Simulation summary

At the hybrid DFT (HSE06) level, a nearest-neighbor V_Mg–Li_Mg pair in MgO (magnesium oxide) (Fm3̄m) (charge -1, spin 1, about C2v symmetry, nucleus: O with 5 Mg at 2.02 to 2.07 Å, 3.06 Å from the atom with the most spin, mean of 2 alike) shows an isotropic hyperfine interaction with the oxygen-17 nucleus of -4.13 MHz, an anisotropic part b of the ¹⁷O hyperfine interaction (A∥ = a_iso + 2b) of -4.79 MHz, a ¹⁷O C_Q of 0.84 MHz, an asymmetry parameter of the electric-field-gradient (EFG) tensor of 0.73, a net spin within the atom's Voronoi cell of 0.062 electrons and a s contribution to the site's PAW-sphere spin magnetisation of 0.002 electrons.
According to rev-vdW-DF2, the band of the antisymmetric N-H stretch of hydrogen-bonded NH2 bonded to Si (one mode per cell) at the reacting site before the step N-H* + Hf(NMe2)4 → N-Hf(NMe2)3* + HNMe2 on amorphous Si₃N₄ with 4.3 NH₂/nm² and 4.3 NH/nm² (1.2 nm² surface cell) (remark: not checked against measurements; one small patch, and a learned potential made the glass) has an IR intensity per cell with the field normal to the surface of 0.9 km/mol.
At the RPBE-D3(0) on r2SCAN+rVV10 geometries level, one C atom on suspended monolayer hexagonal BN with a tetravacancy of one B and its three bonded neighbours (atom at the site where it lands) (remark: bonds of the sheet break open) shows a total spin magnetic moment of 2 μ_B.
At the r2SCAN on HSE06 geometries level, a nearest-neighbor S_As–Ga_As pair in zincblende gallium arsenide (F4̄3m) (charge +1, spin 1, about Cs symmetry, nucleus: As with 4 Ga at 2.45 to 2.47 Å, 4.02 Å from the atom with the most spin, mean of 2 alike) (remark: the ground state is unsure; the isotropic part lacks core polarization; in a test radical the isotropic part was over 25% off the all-electron value) shows a Fermi contact hyperfine constant of ⁷⁵As of 22.9 MHz and an axial hyperfine interaction parameter b for ⁷⁵As (where A∥ = a + 2b) of 11.9 MHz.
According to r2SCAN ΔSCF on r2SCAN+rVV10 geometries, a surface W atom (bonded to 10 W, and to 2 C of the adsorbate; 0.1 Å above the adsorbate-free surface's top heavy atom; one of 2 alike) beside intact adsorbed benzaldehyde on clean W(110) (adsorbed at a surface density of 0.88 × 10¹⁴ per cm²) (remark: its lab check passed, but had no case like this) has a W 4f7/2 binding energy (referenced to the Fermi level, calibrated to one measured line) of 31.27 eV, a W 4f7/2 core-level shift with respect to the substrate line of -0.12 eV, an initial-state term of ΔE_B(W 4f7/2) relative to the substrate line of 0.01 eV and a relaxation contribution to the W 4f7/2 chemical shift with respect to the substrate peak of -0.13 eV.
According to harmonic transition-state theory on optB88-vdW//rev-vdW-DF2, the splitting of adsorbed SiCl₄ into adsorbed SiCl₃ and one Cl adatom on the Si-terminated (112) face of tetragonal WSi₂ precovered with chlorine at an areal density of 4.8 atoms/nm² (supercell area of 1.24 nm²) (remark: the same calculation in rev-vdW-DF2 missed its lab check on clean surfaces' barriers; the surface itself rearranges; the layer rearranges into a higher form than its reference, and a lower one may exist; the barrier may be too high, as the path starts above the reactants' lowest state) has a log10 of the reverse rate constant in s⁻¹ at 300 °C, per site at unit coverages of -3.6.
According to HSE06 on r2SCAN+rVV10 geometries, m-ZrO₂ (space group P21/c) with substitutional V at 6.25% of cation sites and N at 3.12% of anion sites (fully relaxed, single Zr₃₀V₂O₆₂N₂ SQS) (remark: not checked against measurements) has an energy above the polar orthorhombic phase (Pca2_1) of -62.5 meV per formula unit.
At the rev-vdW-DF2 level, an ordered monolayer of the phosphonic acid C6H7O3P (R-PO(OH)2 → RPO3* + H2, R = phenyl) on uncoated NiAl(110) substrate (molecular coverage 3.46 nm⁻², 2 per periodic cell) (remark: this kind of calculation missed its lab check; such changes were mostly too negative; the molecules pull a cation off the surface, and may etch it) shows a change in work function after coating (Δφ) of -1.85 eV.